DFT results

LAK on r2SCAN geometries predicts that an In atom (bonded to 5 O; 3.56 Å from the defect) at interstitial H (charge -1; as H on metal; nearest metals Zn at 1.6 Å, Zn at 1.7 Å, Ga at 3.0 Å, In at 3.1 Å and Zn at 3.1 Å) in low-density amorphous InGaZnO4 (5.24 g/cm³) (remark: such values missed their lab check, which had only other elements; a learned potential made the glass; usually not the lowest form at this charge; includes a lasting rearrangement of the glass) has a ¹¹⁵In nuclear quadrupole coupling constant (C_Q) of 214 MHz. HSE gives a Ti-for-Si substitution in beta-Si3N4 [P6_3/m] (charge -2, spin 1, about Cs symmetry, nucleus: Si with 4 N at 1.67 to 1.76 Å, 3.32 Å from the atom with the most spin, mean of 2 alike) (remark: the isotropic part lacks core polarization) a ²⁹Si principal hyperfine coupling constant (smallest in magnitude) of -14.0 MHz, a ²⁹Si principal hyperfine coupling constant (intermediate in magnitude) of -14.2 MHz and a largest-magnitude principal value of the ²⁹Si hyperfine tensor of -15.8 MHz. r2SCAN + Kubo-Greenwood on PBEsol geometries gives oxygen atoms inserted at random interstitial positions in Ni2Al3 [P-3m1] (6.0 per 100 lattice sites, begun on the site that a DFT search chose, atoms at rest, averaged over directions) (remark: not checked against measurements; the interstitials may not be on their most stable site; another site could change it twofold or more; many interstitials left their starting site; not fully relaxed) a ρ_res of 92.5 μΩ·cm and a residual resistivity per unit defect concentration of 15 μΩ cm per % of sites. HSE06 on r2SCAN geometries predicts that an O atom (bonded to 4 In; 3.21 Å from the defect) at interstitial H (charge -1; as H on metal; nearest metals In at 1.9 Å, In at 2.0 Å, Ga at 2.8 Å, Ga at 3.0 Å and In at 3.5 Å) in amorphous In-Ga-Zn oxide (In:Ga:Zn = 3:2:1) (remark: such values missed their lab check; a learned potential made the glass; the structure isn't a minimum in HSE06; usually not the lowest form at this charge) has a ¹⁷O C_Q of 3.14 MHz. r2SCAN+rVV10 predicts that a 3-atom Al cluster on bare TiN(100) (lowest heaped or upright form) has a smallest Al-Al separation within the cluster of 2.60 angstrom, a nearest-neighbour distance to surface N of 1.91 angstrom, a sum of the Bader charges of the cluster atoms of 0.83 e, a Hirshfeld-partitioned net spin moment on the supported cluster of 0.0 Bohr magnetons and an adhesion energy relative to the free cluster frozen in its supported geometry (positive = bound) of 4.66 eV. harmonic transition-state theory on rev-vdW-DF2 predicts that the surface reaction N2(ad) → 2 N(ad) on Mo(110) with coadsorbed NH (7.1 nm⁻²) (1.12 nm² cell) (remark: this method missed its lab check on clean surfaces' barriers; the layer has a lower arrangement that the search missed; the layer rearranges into a higher form than its reference, and a lower one may exist; the search may have missed a lower arrangement of the layer) has a log10(kf/s⁻¹) at 200 °C of 6.3, a log10(kf/s⁻¹) at 300 °C of 7.5, a log10(kf/s⁻¹) at 400 °C of 8.3 and a common logarithm of the rate constant of the back reaction in s⁻¹ per site, at 300 °C and unit coverages of -11.5. harmonic transition-state theory on r2SCAN+rVV10//rev-vdW-DF2 predicts that the elementary step Al(CH3CH(CH2)CH3)3Cl* + RuCl3* → Al(CH3CH(CH2)CH3)2Cl* + Ru(CH3CH(CH2)CH3)Cl3* on the Al termination of RuAl(100) (remark: the same calculation in rev-vdW-DF2 missed its lab check on barriers; a bond is so stretched that an adsorbate may be little more than its pieces; the barrier may be far too high, as the path may not begin at the reactant's lowest pose; only an estimate, as no saddle converged) has a log10 of the forward rate coefficient in s⁻¹ per surface site at 200 °C, for unit coverages of the reactants of 3.1, a log10 of the forward rate coefficient in s⁻¹ per surface site at 300 °C, for unit coverages of the reactants of 4.6 and a log10 of the forward rate coefficient in s⁻¹ per surface site at 400 °C, for unit coverages of the reactants of 5.6. r2SCAN+rVV10 gives HfCl4 adsorbed on α-quartz SiO2(10-10) with 7.6 vicinal silanols per nm² (coverage 0.76 per nm², intact) a d_min(Hf_ads-O_surf) of 2.29 angstrom, a smallest H-acceptor separation among surface-donated O-H···Cl hydrogen bonds of 2.14 angstrom and a maximum change in Hf–Cl bond length upon adsorption of 0.086 angstrom. ωB97M-V//ωB97X-D3(BJ) predicts that the gas-phase reaction Si2H5⁻ → SiH3SiH⁻ + H (remark: not checked against measurements) has an E_diss at 0 K of 3.27 eV. HSE predicts that C on Si's site with added H near the interface of SiO2 on the polar faces of 4H-SiC (3.2 Å into the 4H-SiC from interface 1, the Si face, (0001), of 4H-SiC against SiO2) (remark: one site in one model; the passivant doesn't stay bonded at the defect; not checked against measurements) has a dissociation energy for release of a free H atom, defect charge q = +1 in both initial and final states of 3.94 eV, a dissociation energy for release of a free H atom, defect charge q = 0 in both initial and final states of 2.09 eV, a binding energy relative to an isolated H atom (positive if bound) with the Fermi level at the 4H-SiC valence band maximum of 3.60 eV and a H removal energy referenced to the free atom at EF = (Ec + Ev)/2 of 4H-SiC (positive if bound) of 2.09 eV. ωB97M-V//r2SCAN+rVV10 predicts that the reaction AsH3(g) + H* → AsH2* + H2(g) (exchange with a surface group; the molecule's H atom bonds to the surface group's H atom, and the rest of the molecule stays on the surface) at a surface P atom on H-terminated InP(001)-(2×2) (one H on each dimer, 1.39 nm² cell) (remark: not checked against measurements) has a reactant adsorption energy (negative if bound) of -0.41 eV, a reaction energy from separated reactants to separated products of 0.55 eV, a reaction energy ΔE, separated reactants → adsorbed products (before desorption) of 0.45 eV and a desorption energy of the volatile product of 0.11 eV. PBE0-D3(BJ)/SMD//B3LYP-D4 gives the aqueous oxidation of the Si-H bond of SiH(SiH3)2-H (a cluster model of silicon) by H2O2 with NH3 (3 further explicit waters, etchant at 1 mol/L, its parts already together, multistep oxidation) (remark: this method missed its lab check) an effective activation Gibbs energy at 25 °C (maximum rise above the lowest preceding minimum, reactants included) of 96.0 kJ/mol and a common logarithm of the transition-state theory (TST) rate per bond per second with 1 molar pre-associated etchant at 25 °C of -4.0. GGA-PBEsol gives W [Im-3m] (in biaxial tension in (110), equal strains in the plane, free along its normal) a mean in-plane true stress σ∥ (biaxial ε = 0.8%) of 4.32 GPa, a mean in-plane true stress σ∥ (biaxial ε = 2%) of 10.2 GPa, a mean in-plane true stress σ∥ (biaxial ε = 4%) of 18.1 GPa, a mean in-plane true stress σ∥ (biaxial ε = 6%) of 24.2 GPa and a mean in-plane true stress σ∥ (biaxial ε = 8%) of 28.3 GPa. r²SCAN gives polar orthorhombic (Pca21) HfO2 with Be on 3.12% of the cation sites and compensating vacancies on 1.56% of the O sites ((111) film at 0% biaxial strain, one quasi-random Hf31BeO63 cell, single domain, axis 1 the long one and 3 along the polarization as counted from fluorite) (remark: not checked against measurements) an elastic constant C11 of 354 GPa, an elastic constant C22 of 388 GPa, an elastic constant C33 of 377 GPa, an elastic constant C23 of 122 GPa, an elastic constant C13 of 103 GPa and an elastic constant C12 of 137 GPa. scalar-relativistic PBE0 predicts that the Cl + I system (two neutral atoms in free space) (lowest electronic state found, spin-unrestricted) (remark: unlike r2SCAN's) has a net number of unpaired spins at a separation of 0.9 Å of 0.00. scalar-relativistic Hartree-Fock predicts that the F + Co system (two neutral atoms in free space) (lowest electronic state found, relative to the separate atoms) (remark: not checked against measurements) has a pair interaction energy at an interatomic distance of 1.5 Å of -1.035 eV. rev-vdW-DF2 gives subsurface interstitial H under the Pt(111) surface (2.1 H atoms/nm², most stable site 2.15 to 4.3 Å deep) a largest host-lattice atomic displacement u_max of 0.11 angstrom and a strain energy in the host matrix of 0.16 eV. a collision-limit estimate on ωB97M-V//PBE0-D3(BJ) with Lindemann falloff gives the gas-phase reaction SiCl2(CH3)2 → SiCl2CH3 + CH3 (remark: not checked against measurements) a log10 of an upper bound on the rate constant in s⁻¹ at 300 °C, in 100 Pa of N2 of -17.4. ωB97M(2)//PBE0-D3(BJ) gives the gas-phase reaction VBr2 → VBr + Br a bond dissociation enthalpy at 298 K of 405.6 kJ/mol. PBEsol on rescaled r2SCAN geometries gives a freestanding nanowire (growth direction [2-1-10], diameter 1.14 nm) of TaN [P-6m2] (28 atoms per repeat, as Ta14N14, 300 K, current along the wire) (remark: not checked against measurements) a conductance in the ballistic limit of 5.93 G₀, a ballistic conductance per unit cross-sectional area of 0.451 ×10¹⁵ S/m², a conductance per unit cross section relative to bulk in the ballistic limit of 9.72, an electrical conductivity normalized to the bulk value for the same constant relaxation time of 8.95 and a percentage of ballistic conductance carried by majority-spin electrons of 48 %. r²SCAN gives an O atom (of a hydroxyl; neighbours In at 2.25 Å (which has 6 O), Ga at 2.28 Å (5 O), In at 2.29 Å (4 O); H at 1.003 Å; 1.0 Å from the defect) at interstitial H (charge -1; as a hydroxyl; nearest metals In at 2.6 Å, In at 2.6 Å, In at 2.7 Å, Ga at 2.8 Å and Ga at 2.9 Å) in a-InGaO (In:Ga = 3:1) (remark: such values missed their lab check; a learned potential made the glass; it may ionize in a larger cell; metals trap two of the electrons, and in HSE06 such forms are almost never as stable as charge +1) a ¹⁷O C_Q of 4.63 MHz and an electric field gradient asymmetry parameter of 0.72. r²SCAN predicts that a Ga atom (bonded to 4 O at 1.79 to 1.91 Å) in a-InGaO (In:Ga = 1:2) (defect-free, quenched sample 2) (remark: such values missed their lab check; a learned potential made the glass; the sign means little, as η is near 1) has a nuclear quadrupole coupling constant C_Q of ⁷¹Ga of -18.4 MHz and an electric field gradient asymmetry parameter of 0.97. HISS predicts that V_O with NH added, near the amorphous HfO2/amorphous InGa3Zn2O8 interface (0.2 Å into the amorphous HfO2 from interface 1) (remark: one site in one model; not checked against measurements) has a dissociation energy into the defect plus a free NH radical (positive if bound), charge 0 conserved of 4.77 eV. PBE0-D3(BJ) predicts that the gas-phase reaction MoO2(OEt)2 → MoO2(OEt) + OEt has a Mo-O internuclear distance to the outgoing ligand in the undissociated reactant of 1.857 angstrom, a total Wiberg-Mayer bond order to the leaving ligand of 0.87, a relaxed force constant of the breaking bond of 407 N/m, a q_Bader(LG), reactant (LG = leaving group) of -0.50 e and a ΔE_elec for dissociation into unrelaxed fragments of 431 kJ/mol. LAK gives Mg3Au [P-3c1] (r2SCAN structure) a ρλ along the a axis at constant λ of 15.0 ×10⁻¹⁶ Ω m², a ρλ along the c axis at constant λ of 19.9 ×10⁻¹⁶ Ω m² and a constant-mean-free-path ρλ (harmonic mean over the three principal axes) of 16.4 ×10⁻¹⁶ Ω m². HSE gives Gd on Si's site in diamond cubic Si [Fd-3m] a distance between Gd and its nearest neighbor Si in the +1 charge state of 2.71 angstrom, a gadolinium displacement from the lattice site in the +1 charge state of 1.05 angstrom, a distance between Gd and its nearest neighbor Si in the 0 charge state of 2.71 angstrom, a gadolinium displacement from the lattice site in the 0 charge state of 1.05 angstrom, a distance between Gd and its nearest neighbor Si in the -1 charge state of 2.73 angstrom and a gadolinium displacement from the lattice site in the -1 charge state of 1.03 angstrom. DFT-LDA predicts that a (100)-oriented TiO2/SiO2 superlattice in the rutile structure (3 and 3 cation planes in turn, stress-free, space group P2/m, the ideal rutile cell's axes) (remark: not checked against measurements) has a unit cell parameter a of 4.424 angstrom, a cell parameter along the b axis of 4.310 angstrom, a cell parameter along the c axis of 2.789 angstrom, a volume per formula unit of 26.59 Å^3 and a maximum lattice angle deviation from 90° of 0.2 °. a collision-limit estimate on PBE0-D3(BJ) predicts that the gas-phase reaction [Mg(vinyl)2]2 → 2 Mg(vinyl)2 (remark: not checked against measurements) has an upper-limit estimate of log10(k∞ / s⁻¹) at T = 200 °C of 4.1, an upper-limit estimate of log10(k∞ / s⁻¹) at T = 300 °C of 6.8 and an upper-limit estimate of log10(k∞ / s⁻¹) at T = 400 °C of 8.7. HSE06-D3//r2SCAN+rVV10 predicts that EtOH adsorbed on bare AlN(10-10) (coverage 1.08 per nm², intact) (remark: not checked against measurements; at best metastable, as a reacted form is lower in r2SCAN+rVV10) has an electronic adsorption energy ΔE_ads, exothermic negative of -1.76 eV. HSE06+D3(BJ)//r2SCAN+rVV10 gives a 4-atom Ag cluster on monolayer h-BN (unreacted with the surface) (remark: the same calculation in r2SCAN+rVV10 missed its lab check) an energy of the heaped or upright form less the flat-lying form of -0.07 eV. ωB97X-D3(BJ) gives the reactant complex of the gas-phase silylation RuF5 + SiH4 → Ru(SiH3)F4 + HF (quartet) a relative entropy at 298 K and 1 bar (vs. separated reactants) of -133.4 J/(mol K), a r(Ru–H) for the extra bond linking the two reactants of 1.83 angstrom, a Mayer bond index of the additional Ru–H bond joining the two reactants of 0.35, a Hirshfeld charge of the first reactant fragment of -0.21 e and a net spin population on the first reactant fragment of 3.01. r2SCAN-D4//ωB97X-D3(BJ) gives the gas-phase dissociation Te(iPr)Cl → Te(iPr) + Cl (remark: not checked against measurements; a structure keeps a stray imaginary mode) a bond dissociation energy D_0 of 2.69 eV.